Computed values

r2SCAN+rVV10 run on adsorbate-free α-Al2O3(0001), band of the antisymmetric Si-C stretch of CH3 bonded to Si (mixed with the rock of CH3 bonded to Si; one mode per cell) at the reacting site after the step SiMe3Cl → SiMe3* + Cl*, 1.4 nm² cell (remark: such values missed their lab check in r2SCAN+rVV10; other bonds also changed, which the equation doesn't show; the product may have lower forms) finished: harmonic vibrational wavenumber ν̃ = 695 cm⁻¹
a mean-field microkinetic model on rev-vdW-DF2 (worse than guessing on published processes) run on cobalt thermal ALD on the Co(0001) surface by alternating CoCl2 and SiH4 pulses, doses: 10 Pa for 2 s then 100 Pa for 10 s, with 5 s purges (remark: this model missed its lab check; growth may be false or begin too cold, as the functionals may put it too far downhill; some by-products' volatility is assumed; unlimited, CVD-like growth from an endless supply of gas) finished: net per-cycle Co growth at 400 °C = 34 atoms/nm²
r2SCAN with half a core hole run on amorphous indium zinc oxide with an atomic In:Zn ratio of 1:3, O atom (neighbours Zn at 1.81 Å (which has 3 O), Zn at 1.88 Å (4 O), Zn at 2.06 Å (4 O), Zn at 2.07 Å (4 O); 2.76 Å from the defect) at an O vacancy (charge +2; the missing O was bonded to 1 In and 3 Zn; nearest metals Zn at 2.4 Å, In at 2.4 Å, Zn at 2.5 Å, Zn at 2.7 Å and Zn at 2.9 Å), 1 eV broadening, energy scale calibrated to ZnO's measured peak (remark: such values missed their lab check; a learned potential made the glass) finished: oxygen K-edge XAS onset (0.25 Mb cross-section threshold) = 531.58 eV, O K-edge XAS centroid (528–548 eV) = 538.89 eV, 1st peak energy in O K-XANES (of 2 peaks) = 536.2 eV, absorption peak position E_peak at the O K edge (peak 2 of 2) = 538.1 eV
CCSD(T) with measured sublimation enthalpies run on reaction Rh(cod)Cp(g) + 23/2 O3(g) → Rh(s) + 13 CO2(g) + 17/2 H2O(g), cod: 1,5-cyclooctadiene finished: ΔH_rxn(298 K) = -94.02 eV
RPBE//rev-vdW-DF2 run on reaction Ni(CH2CHCH2)2* → Ni(CH2CHCH2)(CH2CHCH)* + H* on Ni-terminated δ-Ni2Si(100) (axes b < a < c) precovered with 6.7 CH3 per nm², 1.05 nm² cell (remark: the surface itself rearranges; the layer rearranges into a higher form than its reference, and a lower one may exist; getting through the layer probably has a higher barrier; it binds differently on the clean surface) finished: TS energy shift, covered minus clean surface, gas-referenced = 3.10 eV
ωB97M-V//ωB97X-D3(BJ) run on gas-phase conversion of Ti(OH)2I2 to Ti(OH)3I via protonolysis by H2O with release of HI (remark: this method missed its lab check on activation energies) finished: activation enthalpy ΔH‡ at 298 K for the singlet pathway from isolated reactants = 15.4 kJ mol⁻¹
HSE06 ΔSCF on r2SCAN+rVV10 geometries run on (101)-oriented α-cristobalite SiO2 with a single-silanol surface concentration of 4.9 × 10¹⁴ cm⁻², C atom (in a molecule with no bond to the surface; bonded to O and Ru; one of 2 alike) of intact adsorbed RuCpEt(CO)2, coverage 0.61 per nm² (remark: its lab check passed, but had no case like this) finished: EB(C 1s) (adsorbate-free surface E_vac = 0, calibrated to one experimental line) = 293.36 eV
hybrid DFT (HSE06) run on tetragonal hafnium orthosilicate [I4_1/amd], complex formed by the O vacancy and Ti at the Hf position, charge -1, spin 1/2, about Cs symmetry, nucleus: Ti with 7 O at 2.11 to 2.27 Å, part of the defect and with the most spin (remark: transition-metal guests' couplings missed their lab check; the orbital term is left out, and may be large) finished: A_dip(⁴⁷Ti) (A∥ = A_iso + 2A_dip) = 18.6 MHz
HISS run on indium(III) phosphide, Rh at the In position, net spin 1 μB at charge +1 and 2 μB at charge 0 (remark: the spin is unsure; from an extrapolated curve; such barriers missed their lab check, and real ones can be far lower) finished: classical e⁻ capture barrier (CCD curve crossing, q_initial = +1) = 1.00 eV, hole capture barrier Eb (classical, CCD, initial charge state q = 0) = 0.10 eV
PBEsol with spin–orbit coupling + Landauer transport run on Σ83 (119)[1-10] symmetric tilt grain boundary in rock-salt TaC (remark: the same calculation in r2SCAN missed its lab check on pure metals' clean boundaries) finished: RA = 1.76 fΩ m², mean electron reflectivity = 63.1 %, ballistic Landauer conductance per unit area = 0.3577 ×10¹⁵ S/m²
DFT (r2SCAN) run on CdTe [F-43m], in tension along [221], other stresses relaxed finished: ε_trans (⊥ load, ⊥ [1-10]) at ε_axial = +15% = -10.0 %, ε_trans (⊥ load, ⊥ [1-10]) at ε_axial = +17.5% = -12.3 %, ε_trans (⊥ load, ⊥ [1-10]) at ε_axial = +20% = -15.4 %, ε_trans (⊥ load, ⊥ [1-10]) at ε_axial = +22.5% = -18.7 %, ε_trans (⊥ load, ⊥ [1-10]) at ε_axial = +25% = -22.2 %
r2SCAN+rVV10 with HSE06 band edges run on tetragonal ordered Ga0.5Al0.5Sb [P-4m2], P at the Ga position, an ordered alloy (remark: a charge may not be stable; spin-orbit coupling matters here, and is left out) finished: (2+/+) charge transition level above the VBM = 0.25 eV, (2+/+) charge transition level below the CBM = 0.84 eV